First-principles data

Within PET-OMat-S (machine-learned potential), tetragonal Al$_{4}$CuPt$_{5}$ [P4/mmm] (remark: doubtful: the cell is unstable against strain in DFT) is found to have an elastic constant C44 of 70.59 GPa and a Poisson's ratio (Hill average) of 0.398.